Calculated properties

monoclinic NbMoWPt2Si6 in Cm by HSE06 hybrid DFT → energy of formation -0.4 eV/atom
CrPt2Al in P4/mmm by r2SCAN-L (remark: doubtful: it includes the strain energy of another functional's geometry) → energy of formation -0.6 eV/atom
hexagonal La2NiCuGe2 in P-6m2 by HSE06 hybrid DFT (remark: doubtful: it includes the strain energy of another functional's geometry) → energy of formation -0.8 eV/atom
rhombohedral CaMgP2Te6 in R3 by DFT-LDA (remark: doubtful: it includes the strain energy of another functional's geometry) → energy of formation -0.4 eV/atom
Sr6HfO8 in Fm-3m by DFT (PBEsol) → energy of formation -3.0 eV/atom
Hf3S in I-4 by optPBE-vdW → energy of formation -0.7 eV/atom
tetragonal Ti8Mn2Co3Rh3 in I4/mmm by PET-OMat-S (machine-learned potential) → energy of formation -0.5 eV/atom
Mg2NiS2O2 in Cmmm by TPSS (remark: doubtful: it includes the strain energy of another functional's geometry) → energy of formation -1.3 eV/atom
Ti3Pd3GeSi2 in Imm2 by SevenNet-l3i5 (machine-learned potential) → energy of formation -0.6 eV/atom
tetragonal Sc5Co4Ga in P4/mmm by rev-vdW-DF2 (remark: doubtful: it includes the strain energy of another functional's geometry) → energy of formation -0.5 eV/atom
monoclinic Y3Sc3AsS5 in Cm by HSE06 hybrid DFT → energy of formation -2.0 eV/atom
orthorhombic Al2SiO5 in Cmcm by DFT (PBEsol) → energy of formation -2.9 eV/atom; vs expt.: Al2SiO5 (sillimanite, Pnma): formation enthalpy = -2589.1 kJ/mol